First-principles data

At the SCAN level, rhombohedral BiP(11-20) surface [R3m, #160] (12.2 Å slab) (remark: doubtful: it includes the strain energy of another functional's geometry) shows a surface energy of 0.5 J/m². According to GGA-PBEsol, the (010) surface of Ga3PAs2 [Imm2] (17.8 Å film) has an electron affinity of 4.2 eV. At the DFT-LDA level, Heusler Ni2MnGe(110) surface [Fm-3m, #225] (6.2 Å slab) shows a theoretical band gap of 0.0 eV. According to PET-MAD-S 1.6 (machine-learned potential), tetragonal GaAl2BAs4 [P-42m, #111] has a longitudinal speed of sound in a polycrystal of 5.803 km/s, a transverse speed of sound in a polycrystal of 3.469 km/s and an elastic Debye temperature of 418.8 K. According to GGA-PBEsol, monoclinic Al2Sc3N5(100) surface [C2/m, #12] (13.3 Å slab) has a mean distance to the nearest neighbour of 2.008 Å, a distance between the film's outermost nuclei of 12.11 Å and a shortest distance between two atoms of 1.813 Å. At the GGA-PBEsol level, the (100) surface of TiVGe2Si2 [C2] (8.3 Å film) shows a surface energy of 1.8 J/m². At the PBE+D3(BJ) level, an atomically thin sheet of monoclinic SnZrS2Se2 [Pm, #6] (N = 2 layers) shows a cleavage energy of 0.4 J/m². According to DFT-LDA, V_Ca[0] in rhombohedral Pt3Ca2O8 [R-3m, #166] (supercell size: 26 atoms) has a mean outward shift of the defect site's first shell of neighbours of 0.093 Å and a largest shift of a host atom of 0.146 Å. At the optB88-vdW level, monoclinic HfGeO4 [P2/c, #13] shows an electron effective mass of 0.50 electron masses. According to PET-OMat-S (machine-learned potential), w-BN [P63mc] has a formation energy of -1.2 eV per atom. When it is measured, the formation enthalpy is -262 kJ/mol, or -1.36 eV/atom (w-BN (wurtzitic), 298 K, derived from measured w-BN to h-BN transformation enthalpy, differential scanning calorimetry). At the PBEsol+D3(BJ) level, wurtzite AlN(10-10) surface [P63mc, #186] (10.8 Å slab) shows an ionization energy of 5.7 eV. In the lab, AlN (P63mc) shows an ionisation energy of 9.5 eV (air-exposed epitaxial film, unchanged after sputter and anneal, synchrotron ARUPS). At the GGA-PBEsol level, Te_Sb in orthorhombic Al4As3Sb [Pmm2, #25] (1-in-4 replacement) shows a substitution energy of 0.3 eV.